IrCu2Al (F-43m) by MACE-MPA-0 (machine-learned potential) -> shear modulus (Hill average) 38.75 GPa, Young's modulus (Hill average) 108.4 GPa, elastic constant C11 185.7 GPa, elastic constant C12 175.1 GPa, elastic constant C44 105.2 GPa, Poisson's ratio (Hill average) 0.399
LuRu2 (#227) by DFT (PBEsol) -> bulk modulus 197 GPa
Y2InGaN4 (#38) by HSE06 hybrid DFT -> calculated band gap 1.56 eV
MgZn2O3 (#139), +1.6% biaxial strain in the (001) plane by DFT (PBEsol) -> lowest optical phonon at the zone centre (negative if imaginary) 122.0 cm⁻¹, mean lattice thermal conductivity at 300 K 9.269 W/(m K), lattice thermal conductivity across the c axis at 300 K 9.963 W/(m K), mean lattice thermal conductivity at 300 K with a single isotope of each element 9.355 W/(m K)